With HSE06, we obtain for MnPbCl6 [C2/c, No. 15] a highest Mn on-site moment magnitude within atom-centered spheres of 3.15 Bohr magnetons.
Calculations on RbSb2C2O4F5 [P212121, No. 19] with r2SCAN yield an average net Bader charge per Rb atom of 0.93 e, an average net Bader charge per Sb atom of 2.19 e, an average net Bader charge per C atom of 1.76 e, an average net Bader charge per O atom of -1.24 e and an average net Bader charge per F atom of -0.77 e.
Calculations on Tl2CaC2O6 [R-3m, No. 166] with r2SCAN+rVV10 yield a first-neighbor distance r(C–O) of 1.29 Å, a first-neighbor distance r(Ca–O) of 2.30 Å and a first-neighbor distance r(Tl–O) of 2.89 Å.
Calculations on Rh3InLi4O8 [R-3m, No. 166] with r2SCAN yield an average net Bader charge per Li atom of 0.91 e, an average net Bader charge per In atom of 1.89 e, an average net Bader charge per Rh atom of 1.28 e and an average net Bader charge per O atom of -1.17 e.
With HSE06, we obtain for BaAcBS4 [P21/m] a theoretical lowest direct bandgap of 3.55 eV, a theoretical band-gap energy (incl. SOC) of 3.41 eV and a theoretical min. direct gap (incl. SOC) of 3.53 eV.
With r2SCAN, we obtain for the 121Sb Mössbauer parameters of PtYbSb [F-43m, No. 216] an isomer shift at Sb nuclei (InSb standard) of 1.22 mm/s, a quadrupolar coupling constant at the Sb nucleus of 0.04 mm/s, a V_zz(Sb) of -0.091 ×10²¹ V/m² and an asymmetry parameter η of the Sb EFG tensor of 0.00.
With HSE06, we obtain for TiMnNiAl [F-43m] a theoretical lowest direct bandgap of 0.92 eV, a theoretical band-gap energy (incl. SOC) of 0.48 eV and a theoretical min. direct gap (incl. SOC) of 0.92 eV.
With r2SCAN, we obtain for Cu2NaK3F9 [P-3m1, No. 164] an ab-plane hole mass of 15 m₀ and a m*_h,∥c of 45 m₀.